Task: estimate the harmonic transition-state theory on rev-vdW-DF2 result for the reaction (CH3)2NNH2* → N(CH3)2* + NH2* on Ru(0001) precovered with 1.9 (Cp) per nm² (surface cell area 1.59 nm²) (remark: this method missed its lab check on clean surfaces' barriers; any barrier to entering the layer is left out; may be too fast, as any rise to the separated fragments isn't counted).
Answer: decadic logarithm of the reactive sticking coefficient at 300 °C in the absence of blocking by the layer 0.0

Q: What does harmonic transition-state theory on r2SCAN+rVV10//rev-vdW-DF2 give for the reaction Ir(EtCp)(cod)* → Ir(cyclo[C(CHCH3)CHCHCHCH])(cod)* + H* on Ir(211) precovered with 7.7 NH per nm² (1.82 nm² cell, cod: 1,5-cyclooctadiene) (remark: the same calculation in rev-vdW-DF2 missed its lab check on clean surfaces' barriers; may be too fast, as any rise to the separated fragments isn't counted)?
A: The decadic logarithm of the reactive sticking coefficient at 300 °C in the absence of blocking by the layer is -4.4.

Task: estimate the harmonic transition-state theory on rev-vdW-DF2 result for SiH3Cl* ⟶ SiH2Cl* + H* on a 17.7 nm⁻² Pt-precovered, Si-terminated PtSi(011) surface (b < a < c) (surface cell area 1.58 nm²) (remark: this method missed its lab check on clean surfaces' barriers; the path may rise further; only an estimate, as no saddle converged; further bonds break past the saddle).
Answer: log10 of the reaction probability per incident gas molecule at 300 °C 0.0

Task: estimate the harmonic transition-state theory on RPBE//rev-vdW-DF2 result for the decomposition of Ni(CH2CHCH2)2* to Ni(CH2CHCH2)(CH2CHCH)* + H* over silicon-terminated NiSi2(111) with preadsorbed chlorine (7.8 atoms/nm²) (surface cell area 1.15 nm²) (remark: the surface itself rearranges; the layer rearranges into a higher form than its reference, and a lower one may exist; may be too fast, as any rise to the separated fragments isn't counted).
Answer: decadic logarithm of the reactive sticking coefficient at 300 °C in the absence of blocking by the layer -33.6

Q: What does harmonic transition-state theory on rev-vdW-DF2 give for the reaction HI* → H* + I* on Mo(110) precovered with 1.7 PhEt per nm² (1.75 nm² cell, PhEt: ethylbenzene) (remark: this method missed its lab check on clean surfaces' barriers; the search may have missed a lower arrangement of the layer; any barrier to entering the layer is left out; the saddle is mainly another motion than the bond's breaking)?
A: The decadic logarithm of the reactive sticking coefficient at 300 °C in the absence of blocking by the layer is 0.0.

Q: What does harmonic transition-state theory on rev-vdW-DF2 give for the reaction AlH3(N(CH3)3)* → AlH3* + N(CH3)3* on Al/Rh-terminated RhAl(110) precovered with 15.8 Rh per nm² (surface cell area 1.01 nm²) (remark: this method missed its lab check on clean surfaces' barriers; only an estimate, as no saddle converged; may be too fast, as any rise to the separated fragments isn't counted)?
A: The log10 of the reaction probability per incident gas molecule at 300 °C is 0.0.

Q: What does harmonic transition-state theory on optB88-vdW//rev-vdW-DF2 give for the reaction Rh(C2H4)2(acac)* → Rh(C2H4)2* + acac* on Rh(111) precovered with 11.4 Al per nm² (1.57 nm² cell, acac: acetylacetonate) (remark: the same calculation in rev-vdW-DF2 missed its lab check on clean surfaces' barriers; the layer has a lower arrangement that the search missed; the surface itself rearranges; the search may have missed a lower arrangement of the layer; may be too fast, as any rise to the separated fragments isn't counted)?
A: The log10 of the reaction probability per incident gas molecule at 300 °C is 0.0.

Q: What does harmonic transition-state theory on rev-vdW-DF2 give for loss of SiH3 from adsorbed SiH3N(CH3)2, giving N(CH3)2* and SiH3*, on Si-terminated CoSi2(111) already carrying 3.6 CO per nm² (surface cell area 1.12 nm²) (remark: this method missed its lab check on clean surfaces' barriers; a lower path may have been missed; any barrier to entering the layer is left out; may be too fast, as any rise to the separated fragments isn't counted)?
A: The decadic logarithm of the reactive sticking coefficient at 300 °C in the absence of blocking by the layer is -4.0.

Q: What does harmonic transition-state theory on optB88-vdW//rev-vdW-DF2 give for the splitting of Si3H8* into SiH3SiH2* and SiH3* on the silicon-terminated (110) face of Mo3Si already carrying 17.0 adsorbed oxygen atoms per square nanometer (surface cell area 1.35 nm²) (remark: the same calculation in rev-vdW-DF2 missed its lab check on clean surfaces' barriers; the layer has a lower arrangement that the search missed; the surface itself rearranges; the program warned about an electronic state; counts from the reactant's rearranged layer; the top may be too high, as its layer is in a higher form than the reactant's; the search may have missed a lower arrangement of the layer; may include a further rebuilding of the surface; no saddle, and the path may rise further)?
A: The decadic logarithm of the reactive sticking coefficient at 300 °C in the absence of blocking by the layer is -23.0.

Q: What does harmonic transition-state theory on RPBE//rev-vdW-DF2 give for the reaction Co(Me-amd)2* → Co(CH3NC(CH3)NCH2)(Me-amd)* + H* on Co/Si-terminated CoSi(100) precovered with 3.8 I per nm² (1.56 nm² cell, Me-amd: N,N'-dimethylacetamidinate) (remark: the barrier may be far too high, as the path may not begin at the reactant's lowest pose; the search may have missed a lower arrangement of the layer; any barrier to entering the layer is left out; may be too fast, as any rise to the separated fragments isn't counted)?
A: The decadic logarithm of the reactive sticking coefficient at 300 °C in the absence of blocking by the layer is -19.0.

Task: estimate the harmonic transition-state theory on r2SCAN+rVV10//rev-vdW-DF2 result for SiHCl3(a) → SiCl3(a) + H(a) on Si-terminated t-MoSi2(112) predosed to a coverage of 19.4 Mo atoms/nm² (surface cell area 1.24 nm²) (remark: the same calculation in rev-vdW-DF2 missed its lab check on clean surfaces' barriers; the path may rise further; only an estimate, as no saddle converged; may be too fast, as any rise to the separated fragments isn't counted; further bonds break past the saddle).
Answer: log10 of the reaction probability per incident gas molecule at 300 °C 0.0

Task: estimate the harmonic transition-state theory on RPBE//rev-vdW-DF2 result for SiHCl3(a) → SiCl3(a) + H(a) on Si-terminated t-WSi2(112) predosed to a coverage of 8.0 Cl atoms/nm² (surface cell area 1.24 nm²) (remark: the surface itself rearranges; counts from the reactant's rearranged layer; the top may be too high, as its layer is in a higher form than the reactant's; may include a further rebuilding of the surface; may be too fast, as any rise to the separated fragments isn't counted).
Answer: decadic logarithm of the reactive sticking coefficient at 300 °C in the absence of blocking by the layer -42.5

Task: estimate the harmonic transition-state theory on optB88-vdW//rev-vdW-DF2 result for the reaction IrF6* → IrF5* + F* on Al/Ir-terminated IrAl(110) precovered with 3.9 Al per nm² (1.02 nm² cell) (remark: the same calculation in rev-vdW-DF2 missed its lab check on clean surfaces' barriers; only an estimate, as no saddle converged; may be too fast, as any rise to the separated fragments isn't counted).
Answer: log10 of the reaction probability per incident gas molecule at 300 °C 0.0

Task: estimate the harmonic transition-state theory on optB88-vdW//rev-vdW-DF2 result for Ti(CH3)Cl3* → Ti(CH2)Cl3* + H* on the Al-terminated Al3Ti(110) surface with 7.1 CH3/nm² preadsorbed (surface cell area 1.4 nm²) (remark: the same calculation in rev-vdW-DF2 missed its lab check on clean surfaces' barriers; the layer has a lower arrangement that the search missed; the layer rearranges into a higher form than its reference, and a lower one may exist; the search may have missed a lower arrangement of the layer; the layer is metastable; a lower path may have been missed; may be too fast, as any rise to the separated fragments isn't counted).
Answer: decadic logarithm of the reactive sticking coefficient at 300 °C in the absence of blocking by the layer -17.6

Task: estimate the harmonic transition-state theory on r2SCAN+rVV10//rev-vdW-DF2 result for the reaction Al(CH3)2Cl* → Al(CH3)2* + Cl* on Al-terminated RuAl(100) precovered with 6.5 CH3 per nm² (1.07 nm² cell) (remark: the same calculation in rev-vdW-DF2 missed its lab check on clean surfaces' barriers; the saddle has no imaginary mode on a rigid slab; the layer rearranges into a higher form than its reference, and a lower one may exist; may be too fast, as any rise to the separated fragments isn't counted).
Answer: decadic logarithm of the reactive sticking coefficient at 300 °C in the absence of blocking by the layer -11.4

Task: estimate the harmonic transition-state theory on RPBE//rev-vdW-DF2 result for the decomposition of AlH(CH3)2* to AlH(CH3)* + CH3* on Cl-covered Al/Sc-terminated Al3Sc(111) at 8.6 Cl/nm² (surface cell area 1.16 nm²) (remark: any barrier to entering the layer is left out).
Answer: decadic logarithm of the reactive sticking coefficient at 300 °C in the absence of blocking by the layer -18.4